gaseous AlCl(hmds), name: (bis(trimethylsilyl)amido)chloroaluminium | ωB97M-V//ωB97X-D3(BJ) (remark: not checked against measurements) | ionization energy (adiabatic, cation rearranged): 5.81 eV
gaseous Co(NO)(NMe3), name: nitrosyl(trimethylamine)cobalt | ωB97M-V//ωB97X-D3(BJ) (remark: not checked against measurements; spin-contaminated; a ground state's spin is unsure) | IP_ad: 5.91 eV
gaseous Si(GeH3)(NMe2)2, name: bis(dimethylamido)(germyl)silicon | ωB97M-V//ωB97X-D3(BJ) (remark: not checked against measurements) | IP_ad: 5.22 eV
gaseous AlCl2(hmds), name: (bis(trimethylsilyl)amido)dichloroaluminium | B2GP-PLYP-D3(BJ)//ωB97X-D3(BJ) (remark: not checked against measurements) | IP_ad: 8.54 eV | adiabatic EA: 0.82 eV | anion vertical detachment energy: 2.26 eV
gaseous SeMe(tBu), name: (tert-butyl)(methyl)selenium | B2GP-PLYP-D3(BJ)//ωB97X-D3(BJ) (remark: not checked against measurements) | IP_ad: 7.91 eV
gaseous BH2(NiPr2), name: (diisopropylamino)borane | r²SCAN-D4//ωB97X-D3(BJ) (remark: not checked against measurements) | IP_ad: 8.32 eV
gaseous MnBr(CO)4, name: bromotetracarbonylmanganese | r²SCAN-D4//ωB97X-D3(BJ) (remark: not checked against measurements; this method's vertical and adiabatic electronic energies are in an impossible order, so at least one is poor) | IP_ad: 9.16 eV
gaseous NiCl2(tmeda), name: dichloro(tetramethylethylenediamine)nickel | PBE0-D3(BJ)//ωB97X-D3(BJ) (remark: not checked against measurements; a ground state's spin is unsure) | IP_ad: 8.07 eV